Simulation summary

## (K,Ta)-substituted perovskite CaTiO3 with 1 K_Ca and 1 Ta_Ti in a 8-f.u. cell, single stress-free SQS cell, P1, axes apc ≤ bpc ≤ cpc
DFT-LDA results
remark: not checked against measurements; the perovskite cell's tilts and polarity may come from its cation order; includes local shifts around the defects
average polar displacement of Ti along a: 0.007 Å
average Ti polar off-centering along b: 0.005 Å
avg. Ti polar shift ∥ c: 0.048 Å

## Ruddlesden-Popper Sr5Ti4O13 with 1 Ba for Sr in 2 formula units, stress-free, space group Amm2, the ideal Ruddlesden-Popper cell's axes a ≤ b
r2SCAN+rVV10 results
remark: not checked against measurements; functionals disagree on whether it's polar; its symmetry isn't settled; includes local shifts around the defects
average polar displacement of Ti along a: 0.000 Å
average Ti polar off-centering along b: 0.000 Å
avg. Ti polar shift ∥ c: 0.002 Å
P_ion (formal charges): 0.6 μC/cm2

## perovskite CaTiO3 with 1 Ca replaced by Nd and 1 Ti by Al in a supercell of 8 formula units, single stress-free SQS cell, P1, axes apc ≤ bpc ≤ cpc
DFT (PBEsol) results
remark: not checked against measurements; the perovskite cell's tilts and polarity may come from its cation order; includes local shifts around the defects
average polar displacement of Ti along a: 0.001 Å
average Ti polar off-centering along b: 0.001 Å
avg. Ti polar shift ∥ c: 0.030 Å

## (110)-oriented BaTiO3/CaTiO3 perovskite superlattice, 1 and 1 cation planes in turn, stress-free, space group Amm2, pseudocubic axes a ≤ b
DFT (PBEsol) results
remark: not checked against measurements; functionals give different forms of the perovskite cell
average polar displacement of Ti along a: 0.000 Å
average Ti polar off-centering along b: 0.330 Å
avg. Ti polar shift ∥ c: 0.000 Å

## (V + N)-doped rutile TiO2 (16-f.u. cell, 1 Ti replaced with V, 1 O replaced with N), minimum-energy configuration among those examined, no residual stress, sp. gr. Cm, rutile parent-cell axes (a ≤ b)
DFT-LDA results
remark: not checked against measurements; undoped rutile TiO2 comes out much too soft; includes local shifts around the defects
average polar displacement of Ti along a: 0.007 Å
average Ti polar off-centering along b: 0.007 Å
avg. Ti polar shift ∥ c: 0.037 Å

## perovskite SrTiO3 with 2 Pb for Sr in 8 formula units, one quasi-random cell, stress-free, space group Pm, pseudocubic axes a ≤ b ≤ c
r2SCAN+rVV10 results
remark: not checked against measurements; omits the quantum motion that keeps real SrTiO3 non-polar; includes local shifts around the defects
average polar displacement of Ti along a: 0.000 Å
average Ti polar off-centering along b: 0.061 Å
avg. Ti polar shift ∥ c: 0.108 Å

## Y/Mo co-substituted anatase TiO2 with 2 Y and 1 Mo on the Ti sublattice per 16 f.u., lowest in energy of the arrangements tried, cell shape and volume relaxed, space group P1, parent anatase cell axes with a ≤ b
DFT-LDA results
remark: not checked against measurements; includes local shifts around the defects
average polar displacement of Ti along a: 0.020 Å
average Ti polar off-centering along b: 0.008 Å
avg. Ti polar shift ∥ c: 0.025 Å